DFT results

Crystal & Symmetry & System & Functional & Atomic volume [Å3/atom] \\
\hline
Ca3Cu2O5 & Immm & +1% biaxial strain in the (010) plane & PET-MAD-S 1.6 (machine-learned potential) & 12.3 \\